Computed values

When the reaction N2H4* → NH2NH* + H* on Mo(110) precovered with 10.7 F per nm² (1.12 nm² cell) is calculated with harmonic transition-state theory on r2SCAN+rVV10//rev-vdW-DF2 (remark: the same calculation in rev-vdW-DF2 missed its lab check on clean surfaces' barriers; the layer has a lower arrangement that the search missed; the layer rearranges into a higher form than its reference, and a lower one may exist; any barrier to entering the layer is left out), the common logarithm of the reaction probability per surface collision from the gas phase at 300 °C, layer blocking not included is 0.0. When the reaction Ru(PhEt)(chd)* → Ru(chd)* + PhEt* on Ru(0001) precovered with 5.0 H per nm² (1.59 nm² cell, PhEt: ethylbenzene, chd: 1,3-cyclohexadiene) is calculated with harmonic transition-state theory on RPBE//rev-vdW-DF2 (remark: the search may have missed a lower arrangement of the layer; the path may rise further; any barrier to entering the layer is left out; only an estimate, as no saddle converged; may be too fast, as any rise to the separated fragments isn't counted), the common logarithm of the reaction probability per surface collision from the gas phase at 300 °C, layer blocking not included is -20.9.